Calculations on the H-O interstitial pair in Ru (space group P6_3/mmc) (96 atoms in the defect-free supercell) with RPBE on rescaled r2SCAN geometries (remark: not checked against measurements) yield a maximum binding energy among the configurations examined (attraction positive) of -0.002 eV.
Calculations on one S atom on free-standing graphene with a six-atom hole (one ring) with HSE06-D3(BJ) on r2SCAN+rVV10 geometries (remark: barely checked against measurements) yield an atomic binding energy at the strongest binding site (free-atom reference, exothermic positive) of 7.55 eV and a relative stability vs an adatom on the pristine sheet at the deepest site (negative = more stable) of -7.01 eV.
Calculations on the defect pair of chlorine and off-center fluorine, each replacing one molybdenum atom, in Mo (space group Im-3m) (2.53 Å pair in a 108-site cell, parent sites 3.15 Å apart, no host atom common to both first shells, F–Mo coordination number 4) with PBEsol on rescaled r2SCAN geometries (remark: the same calculation in r2SCAN missed its lab check on indium's pairs in Cu and Ag; may include binding to the vacancy beside F; the interaction reaches far, so further shells and periodic images may matter) yield a pair binding energy (positive when binding is favorable) of 0.999 eV.
Calculations on single N atom on free-standing 1H-MoS2 (monolayer), O_S substitutional defect on the upper face with rev-vdW-DF2 on r2SCAN+rVV10 geometries (remark: barely checked against measurements) yield an atomic binding energy at the strongest binding site (free-atom reference, exothermic positive) of 1.73 eV.